When AgCuSnTe3 [P21/m] is calculated with SevenNet-l3i5 (machine-learned potential), the isotropic shear modulus μ (Hill approximation) is 11.30 GPa, the E_VRH is 30.61 GPa, the Hill-averaged Poisson ratio is 0.354, the v_L (polycrystal) is 2.700 km s⁻¹, the v_t (polycrystal) is 1.283 km s⁻¹ and the elastic-constant Debye temperature T_D is 143.0 K.
We ran r2SCAN+D3(BJ) on C17H15NO4 [P1] (-1% biaxial strain in the (001) plane) and found that its mean in-plane stress (negative in compression) is -0.135 GPa.
We ran CHGNet 0.3.0 (machine-learned potential) on Ba2LaTaO6 [C2/m] (+1% uniaxial strain along [100], other dimensions held) and found that its strain energy is 0.835 meV atom⁻¹ and its uniaxial stress (tension positive) is 1.632 GPa.
When Ti2CSb [P63/mmc] is calculated with rev-vdW-DF2, the DOS near E_F (about ±0.2 eV) is 0.708 states/eV per atom.
We ran r²SCAN on In2GaB2N5 [R3m] and found that its effective mass of electrons is 0.19 m_0.
When Co3Ga2Sn2 [R-3m] is calculated with PET-OMat-S (machine-learned potential), the C44 is 51.92 GPa, the Hill-averaged Poisson ratio is 0.326, the v_L (polycrystal) is 4.685 km s⁻¹, the v_t (polycrystal) is 2.380 km s⁻¹ and the elastic-constant Debye temperature T_D is 320.4 K.
We ran vdW-DF on LiCa2AgCl6 [R3] (at 1 GPa) and found that its calculated band-gap energy is 3.95 eV.
When Ti3Co2Ga3 [P-62m] is calculated with PET-OMat-S (machine-learned potential) (remark: without LO-TO splitting), the highest optical phonon frequency at Γ is 253 cm-1.